Calculated properties

compound; symmetry; theory; result
Ni25Si9; P-3; r²SCAN; states at the Fermi level 0.56 per eV per atom
Hf3NiPd2GaAl2; Amm2; r²SCAN; "permittivity at 633 nm (ε1) 4.6; permittivity at 633 nm (ε2) 25"
AlH2P3O10; P21/c; r²SCAN; "gap slope with pressure 76.4 meV/GPa; calculated gap slope with log volume -3.03 eV; calculated least direct gap slope with log volume -3.03 eV; hydrostatic bulk modulus 39.7 GPa"
C2H12Br4HgN2O; P2_1/m; r2SCAN+rVV10; "electron density of states mass 0.72 m_e; effective density of conduction states at 300 K 1.5e+19 per cm³; distance to the next conduction band 0.48 eV; hole mass 5.8 m_e; hole density of states mass 6.7 m_e; effective density of valence states at 300 K 4.3e+20 per cm³"